Computed values

At the harmonic transition-state theory on optB88-vdW//rev-vdW-DF2 level, the reaction Ta(CH3)3Cl2* + Al* → Ta(CH3)3Cl* + AlCl* on Al-terminated Al3Ta(110) (remark: the same calculation in rev-vdW-DF2 missed its lab check on barriers; the path may rise further; only an estimate, as no saddle converged) shows a common logarithm of the rate constant of the back reaction in s⁻¹ per site, at 300 °C and unit coverages of 0.8.
At the transition-state theory on optB88-vdW//r2SCAN+rVV10 level, the reaction WF6 → WF5* + F* at a full inhibitor layer of bis(dimethylamino)dimethylsilane (bound by SiMe2(NMe2)2 + H* → SiC4H12N* + C2H7N; 1.8 per nm²) on a-Al<sub>2</sub>O<sub>3</sub> (7.2 OH/nm²) (10 Pa gas pressure, 1.11 nm² cell) (remark: not checked against measurements; a product has no bond to the surface, and might desorb; a surface atom is drawn up, over an unknown barrier; from a constrained structure, not a true saddle; one patch of a glass that a learned potential made; other bonds change too; the slab has a lower form; the top may be a constrained point on the way into the layer; with estimated vibrations) shows a lg(r<sub>net</sub> / s⁻¹) per site, competing pathways excluded, T = 250 °C of 0.9, a lg(r<sub>net</sub> / s⁻¹) per site, competing pathways excluded, T = 400 °C of 0.7 and a lg(r<sub>net</sub> / s⁻¹) per site, competing pathways excluded, T = 550 °C of -0.1.